Calculated properties

Compound  Symmetry  Case  Functional  Remark  Surface energy [J/m2]
monoclinic Pb2SeSn2Te3(010) surface  C2/m, #12  4.4-Å-thick slab  HSE06  doubtful: it includes the strain energy of another functional's geometry  0.15
BeCdSn2As4  I-4  (100) surface, 11.6 Å film  PET-OMat-S+D3(BJ) (machine-learned potential)  -  0.84
tetragonal CoCu3Sc4(110) surface  P4/mmm, #123  4.5-Å-thick slab  HSE06  doubtful: it includes the strain energy of another functional's geometry  1.44
trigonal N4Nb2TaV(11-20) surface  P3m1, #156  5.8-Å-thick slab  PBEsol  -  3.14